compound & space group & case & lab value & functional & remark & γ_surf [J m⁻²] \\
\hline
(1 1 0)-oriented rock-salt strontium sulphide surface & Fm-3m & 12.7 Å film & - & DFT-PBEsol & - & 0.9 \\
(1 1 0)-oriented orthorhombic MnCoPdNi surface & Pmm2 & 8.5 Å film & - & BLYP & doubtful: it includes the strain energy of another functional's geometry & 1.3 \\
(1 0 0)-oriented orthorhombic Ru2PSb surface & Pmn21 & 6.3 Å film & - & DFT-PBEsol & doubtful: it includes the strain energy of another functional's geometry & 1.5 \\
(0 0 1)-oriented cubic GaTa4Se8 surface & F-43m & 5.2 Å film & - & DFT-PBE & doubtful: it includes the strain energy of another functional's geometry & 0.3 \\
(0 0 1)-oriented orthorhombic Al2Cu surface & Immm & 12.4 Å film & - & DFT-PBEsol & - & 1.1 \\
(11-20)-oriented trigonal LN surface & - & 7.7 Å film & - & optB88-vdW & doubtful: it includes the strain energy of another functional's geometry & 1.4 \\
(0001)-oriented C40 chromium disilicide surface & - & 4.2 Å film & - & optB86b-vdW & - & 2.2 \\
(0 0 1)-oriented tetragonal HfTa2C3 surface & I4/mmm & 13.5 Å film & - & MACE-MPA-0 (machine-learned potential) & - & 2.1 \\
(0001)-oriented hexagonal Mn3Ir surface & P63/mmc & 7.9 Å film & - & DFT-PBE & doubtful: it includes the strain energy of another functional's geometry & 2.9 \\
LiAg2Ga & Fm-3m & (110) surface, 6.8 Å film & - & DFT-PBE & - & 0.7 \\
(0 0 1)-oriented orthorhombic WMo2Si6 surface & C222 & 6.6 Å film & - & PET-OMAD-S+D3(BJ) (machine-learned potential) & - & 2.8 \\
(0 0 1)-oriented monoclinic HZO surface & P21/c & 10.7 Å film & - & DFT-PBEsol & - & 1.5 \\
(0 0 1)-oriented Pt2Mo-type VNi2 surface & Immm & 7.5 Å film & - & DFT-PBEsol & - & 3.1 \\
(11-20)-oriented rhombohedral PbSnSSe surface & R3m & 10.7 Å film & - & r2SCAN+rVV10 & - & 0.5 \\
TiMoC2 & R-3m & (11-20) surface, 9.1 Å film & - & WC & doubtful: it includes the strain energy of another functional's geometry & 3.3 \\
(1 0 0)-oriented orthorhombic FeAlF5 surface & Immm & 7.2 Å film & - & DFT-PBE & doubtful: it includes the strain energy of another functional's geometry & 0.7 \\
TaNbC2 & C2/m & (100) surface, 15.7 Å film & - & PET-MAD-S 1.6 (machine-learned potential) & - & 1.5 \\
(0 0 1)-oriented orthorhombic W2MoSi6 surface & C222 & 19.9 Å film & - & DFT-PBE & - & 2.0 \\
(11-20)-oriented trigonal NaSbTe2 surface & P3m1 & 13.0 Å film & - & PET-OMAD-S (machine-learned potential) & doubtful: the cells may differ in a second way, such as a distortion that only some of them made, so their differences needn't come from the stated change & 0.1 \\
(0 1 0)-oriented monoclinic Pb3Se2Te surface & P21/m & 8.8 Å film & - & PET-MAD-S 1.6 (machine-learned potential) & - & 0.3 \\
(10-10)-oriented wurtzite indium(III) nitride surface & - & 12.3 Å film & - & DFT-r2SCAN & doubtful: it includes the strain energy of another functional's geometry & 1.5 \\
InAlPAs & P3m1 & (11-20) surface, 10.3 Å film & - & PET-MAD-S 1.6 (machine-learned potential) & - & 0.6 \\
(0 0 1)-oriented orthorhombic nickel monosilicide surface & Pmmn & 18.7 Å film & - & DFT-PBEsol & - & 2.2 \\
(0 0 1)-oriented tetragonal TaNb2C3 surface & I4/mmm & 13.4 Å film & - & PET-OMat-S (machine-learned potential) & - & 1.2 \\
halite (table salt) & - & (1 1 0) slab, 6.0 Å film & NaCl (Fm-3m): surface energy 0.3 J/m² (experimental) & DFT-PBE & - & 0.3 \\
(11-20)-oriented rhombohedral MgZnO2 surface & R-3m & 6.0 Å film & - & DFT-PBEsol & - & 1.8 \\
(1 0 0)-oriented orthorhombic nickel germanide surface & Pnma & 5.3 Å film & - & SevenNet-l3i5 (machine-learned potential) & - & 1.1 \\
PtNiSi2 & Pmn21 & (010) surface, 5.4 Å film & - & PW91 & doubtful: it includes the strain energy of another functional's geometry & 1.7 \\
(10-10)-oriented L11 NiCu surface & R-3m & 4.9 Å film & - & DFT-PBEsol & doubtful: it includes the strain energy of another functional's geometry & 2.7 \\
(11-20)-oriented hexagonal TiSiC2 surface & P63mc & 4.9 Å film & - & DFT-PBE & - & 2.1 \\
(0 0 1)-oriented cubic palladium(II) fluoride surface & Pa-3 & 10.5 Å film & - & DFT-r2SCAN & doubtful: it includes the strain energy of another functional's geometry & -0.4 \\
(0 1 0)-oriented α-vanadium(V) oxide surface & - & 17.5 Å film & - & DFT-PBEsol & - & 0.7 \\